Calculated properties

Task: estimate the HSE06 on r²SCAN geometries result for AlN (P63mc) (wurtzite structure, under a constant hydrostatic pressure of 4 GPa, in shear on (0001) along [1-100], other stresses relaxed, stress and strain counted from the hydrostatic state) (remark: on a coarse k-mesh that may miss the band edges).
Answer: energy gap Eg at the strain of maximum r2SCAN stress 4.69 eV

Task: estimate the hybrid DFT (HSE06) result for the Σ11 (113)[1-10] symmetric tilt grain boundary in diamond-cubic Si (remark: from thin grains and few k-points, so it can be tenths of an eV off).
Answer: computed electronic band gap 1.32 eV, E_HOMO − E_VBM,bulk -0.08 eV and lowest unoccupied level with respect to the bulk conduction band bottom 0.10 eV